Computed values

GaIn3P3Sb(010) in Amm2, orthorhombic, 12.5-Å-thick slab | DFT-HSE06 | surface energy 0.73 J/m²
MgSc2N (magnesium scandium nitride) in P6_3/mmc, hexagonal, (11-20)-oriented surface, 4.8-Å-thick slab | PET-OMat-S (machine-learned potential) | surface energy 1.21 J/m²
V2Pt3Zn intermetallic in P4/mmm, tetragonal, (110)-oriented surface, 7.7-Å-thick slab | DFT-PBEsol | surface energy 2.63 J/m²
AuAl in P4/nmm, (100) surface, 10.6 Å film | DFT-HSE06 (remark: doubtful: it includes the strain energy of another functional's geometry) | surface energy 1.07 J/m²
WMo2Si6 in Fmmm, (001) surface, 13.6 Å film | HSE12+SOC (remark: doubtful: it includes the strain energy of another functional's geometry) | surface energy 2.58 J/m²
avogadrite (potassium tetrafluoroborate), (100)-oriented surface, 4.3-Å-thick slab | PET-MAD-S 1.6+D3(BJ) (machine-learned potential) | surface energy 0.27 J/m²
SnHgS2 (tin mercury sulfide) in P-1, triclinic, (010)-oriented surface, 10.4-Å-thick slab | HSEsol (remark: doubtful: it includes the strain energy of another functional's geometry) | surface energy 0.46 J/m²
Ta4In intermetallic in I4/m, tetragonal, (001)-oriented surface, 6.9-Å-thick slab | DFT-HSE06 (remark: doubtful: it includes the strain energy of another functional's geometry) | surface energy 2.56 J/m²
IrCu intermetallic in C2/m, monoclinic, (010)-oriented surface, 8.0-Å-thick slab | DFT-r2SCAN | surface energy 2.17 J/m²
Hf3PtAl3Ge2 (hafnium platinum aluminum germanide) in P-62m, hexagonal, (10-10)-oriented surface, 5.9-Å-thick slab | SevenNet-0 (machine-learned potential) | surface energy 1.43 J/m²
TiPdAu2 intermetallic in Pmmn, orthorhombic, (100)-oriented surface, 4.7-Å-thick slab | EAM (force field) | surface energy 1.11 J/m²
trinickel aluminide(100) in Pmmn, orthorhombic, 4.0-Å-thick slab | EAM (force field) | surface energy 1.45 J/m²
Rh3Co4 in R-3m, (11-20) surface, 3.9 Å film | PET-OMat-S (machine-learned potential) | surface energy 2.29 J/m²
Fe3B in Pnma, (010) surface, 6.5 Å film | HSE12s (remark: doubtful: it includes the strain energy of another functional's geometry) | surface energy 2.03 J/m²
SrNiGe2 (strontium nickel germanide) in Cmcm, orthorhombic, (001)-oriented surface, 8.3-Å-thick slab | DFT-r2SCAN | surface energy 0.97 J/m²
HfNb2Sn intermetallic in P2_1/m, monoclinic, (100)-oriented surface, 8.5-Å-thick slab | r2SCAN+SOC (remark: doubtful: it includes the strain energy of another functional's geometry) | surface energy 2.16 J/m²